{"formula": "orthorhombic Pd5SnTeSe", "sg": "#65", "xc": "PET-OMat-S (machine-learned potential)", "remark": "doubtful: it includes the strain energy of another functional's geometry", "mixing energy relative to Pd5SnTe2 and Pd5SnSe2 in the I4/mmm structure [meV atom⁻¹]": -3.581}